Task: estimate the r2SCAN+rVV10 result for H2 adsorbed on a full inhibitor layer of (dimethylamino)trimethylsilane (bound by SiMe3(NMe2) → SiC5H14N* + ½ H2; 2.0 per nm²) on bare (110) face of tungsten (1.48 nm² cell).
Answer: closest-contact distance r_min from adsorbate H to surface H 2.53 angstrom and sum of the Bader net atomic charges over the adsorbed molecule 0.00 e

Q: What does r2SCAN+rVV10 give for tetrakis(dimethylamido)hafnium adsorbed on θ-TaN(0001) with a complete NH layer occupying the sites of the next N layer (0.89 nm² cell) (remark: a structure isn't fully relaxed)?
A: The closest-contact distance r_min from adsorbate H to surface H is 2.03 angstrom and the sum of the Bader net atomic charges over the adsorbed molecule is 0.01 e.

Q: What does r2SCAN+rVV10 give for tricarbonyl(2,3-dimethylbutadiene)ruthenium adsorbed on 4H-SiC(0001), with one H on each top Si atom (0.98 nm² cell) (remark: on the hexagonally stacked one of this polytype's two terraces)?
A: The closest-contact distance r_min from adsorbate H to surface H is 2.26 angstrom and the sum of the Bader net atomic charges over the adsorbed molecule is -0.03 e.

Task: estimate the r2SCAN+rVV10 result for H2 adsorbed on amorphous Ta2O5 with 4.7 OH/nm², functionalized by O-H* + MoOCl4 → O-MoOCl3* + HCl (1.27 nm² cell) (remark: one patch of a glass that a learned potential made; the precursor's own reaction is doubtful; the slab has a lower form).
Answer: closest-contact distance r_min from adsorbate H to surface H 2.14 angstrom and sum of the Bader net atomic charges over the adsorbed molecule 0.01 e

Task: estimate the r2SCAN+rVV10 result for H2 adsorbed on Si(100)-(2×1), with one H on each dimer atom, carrying the product of Si-H* + MoCp2H2 → Si-MoH2(C5H5)* + CpH (1.18 nm² cell) (remark: the precursor's own reaction is doubtful).
Answer: closest-contact distance r_min from adsorbate H to surface H 2.69 angstrom

Task: estimate the r2SCAN+rVV10 result for (cyclopentadienyl)tris(dimethylamido)hafnium adsorbed on TiN(111), with a full layer of NH in the places of the next N (0.93 nm² cell).
Answer: closest-contact distance r_min from adsorbate H to surface H 2.04 angstrom and sum of the Bader net atomic charges over the adsorbed molecule 0.00 e